Within ωB97X-D3(BJ) (ωB97X-V for some structures), the gas-phase reaction MoO2Br2 + Si(OH)3(Si(OH)3) → MoO2(Si(OH)3)Br + SiBr(OH)3 (second reactant: a molecular model of an oxygen vacancy, which is an Si-Si bond; surface modeled: silica) (remark: another of the model's groups binds in the highest saddle, which may lie too low) is found to have an activation entropy ΔS‡ at 298 K and 1 bar for the singlet pathway from isolated reactants of -223.4 J/(mol K) and a zero-point energy correction to the activation enthalpy from separated reactants (singlet pathway) of 7.1 kJ mol⁻¹.

the gas-phase oxidative addition WCp2 + PH3 → WH(PH2)Cp2 was studied in ωB97X-D3(BJ), where its Δ‡S at 298 K and 1 bar (triplet path, vs. separated reactants) equals -139.6 J/(mol K) and its change in zero-point energy on going from the free reactants to the triplet transition state equals 3.9 kJ mol⁻¹.

the gas-phase reaction W(OH)₂Br₃ + H₂O → W(OH)₃Br₂ + HBr was studied in ωB97X-D3(BJ), where its molar activation entropy from infinitely separated reactants along the doublet reaction path at 1 bar and 298 K equals -157.8 J/(mol K) and its ΔE_ZPE (doublet TS minus separated reactants) equals -5.8 kJ mol⁻¹.

Within ωB97X-D3(BJ), the gas-phase silylation Rh(MeCp)(chd) + SiH4 → Rh(SiH3)(chd) + MeCpH (MeCpH: 1-methylcyclopentadiene, chd: 1,3-cyclohexadiene) is found to have an activation entropy ΔS‡ at 298 K and 1 bar for the singlet pathway from isolated reactants of -139.5 J/(mol K) and a zero-point energy correction to the activation enthalpy from separated reactants (singlet pathway) of -0.9 kJ mol⁻¹.

the gas-phase abstraction by OH from Co(tmeda)Cl₂, giving Co(CH₃N(CH₂)CH₂CH₂N(CH₃)CH₃)Cl₂ and H₂O (tmeda: tetramethylethylenediamine) was studied in ωB97X-D3(BJ) (remark: spin-contaminated), where its Δ‡S at 298 K and 1 bar (triplet path, vs. separated reactants) equals -157.1 J/(mol K) and its change in zero-point energy on going from the free reactants to the triplet transition state equals 1.8 kJ mol⁻¹.

Within ωB97X-D3(BJ), the gas-phase abstraction Rh(cod)Cp + F → Rh(cyclo[CH2CH2CHCHCH2CHCHCH])Cp + HF (cod: 1,5-cyclooctadiene) is found to have a molar activation entropy from infinitely separated reactants along the doublet reaction path at 1 bar and 298 K of -121.2 J/(mol K) and a ΔE_ZPE (doublet TS minus separated reactants) of -12.3 kJ mol⁻¹.

Within ωB97X-D3(BJ), the gas-phase protolysis PtCl2(CO)2 + CH3CH2OH → Pt(CH3CH2O)Cl(CO)2 + HCl is found to have an activation entropy ΔS‡ at 298 K and 1 bar for the singlet pathway from isolated reactants of -166.9 J/(mol K) and a zero-point energy correction to the activation enthalpy from separated reactants (singlet pathway) of 3.5 kJ mol⁻¹.

Within ωB97X-D3(BJ), the gas-phase protolysis MoH2Cp2 + (CH3)3CNH2 → MoH((CH3)3CNH)Cp2 + H2 is found to have an activation entropy ΔS‡ at 298 K and 1 bar for the singlet pathway from isolated reactants of -179.6 J/(mol K) and a zero-point energy correction to the activation enthalpy from separated reactants (singlet pathway) of -2.7 kJ mol⁻¹.

Within ωB97X-D3(BJ), the gas-phase oxidative addition RhCl(CO) + H2S → RhH(SH)Cl(CO) is found to have a Δ‡S at 298 K and 1 bar (triplet path, vs. separated reactants) of -118.8 J/(mol K) and a change in zero-point energy on going from the free reactants to the triplet transition state of -2.5 kJ mol⁻¹.

Within ωB97X-D3(BJ), the gas-phase reaction W(NH₂)₂F₄ + NH₃ → W(NH₂)₃F₃ + HF is found to have an activation entropy ΔS‡ at 298 K and 1 bar for the singlet pathway from isolated reactants of -167.7 J/(mol K) and a zero-point energy correction to the activation enthalpy from separated reactants (singlet pathway) of 8.0 kJ mol⁻¹.

Within ωB97X-D3(BJ), the gas-phase abstraction Rh(MeCp)(chd) + CH3 → Rh(cyclo[C(CH2)CHCHCHCH])(chd) + CH4 (chd: 1,3-cyclohexadiene) is found to have a molar activation entropy from infinitely separated reactants along the doublet reaction path at 1 bar and 298 K of -138.9 J/(mol K) and a ΔE_ZPE (doublet TS minus separated reactants) of -2.4 kJ mol⁻¹.

Within ωB97X-D3(BJ), the gas-phase reaction RuCl₃F + HF → RuCl₂F₂ + HCl (remark: a ground state's spin is unsure; spin-contaminated) is found to have an activation entropy ΔS‡ at 298 K and 1 bar for the singlet pathway from isolated reactants of -141.4 J/(mol K) and a zero-point energy correction to the activation enthalpy from separated reactants (singlet pathway) of -3.2 kJ mol⁻¹.